Calculated properties

With r2SCAN meta-GGA, we obtain for an O atom (bonded to 3 In and 1 Ga; 2.79 Å from the defect) at an O vacancy (charge +2; the missing O was bonded to 3 In and 1 Ga; nearest metals In at 2.3 Å, Ga at 2.4 Å, In at 2.5 Å, In at 3.2 Å and Ga at 3.5 Å) in a-In-Ga-O (cation ratio In:Ga = 2:1) (remark: such values missed their lab check; a learned potential made the glass) a quadrupole coupling C_Q of ¹⁷O of -3.18 MHz and a field-gradient asymmetry η of 0.89.